DFT results

formula  symmetry  case  theory  electronic density of states near the Fermi level (within about 0.2 eV) [states/eV per atom]  average in-plane stress (tensile positive) [GPa]
Ca1 Li1 Mg2  P4/mmm  biaxially strained by +3.6% in the (001) plane  GGA-PBEsol  0.590  1.258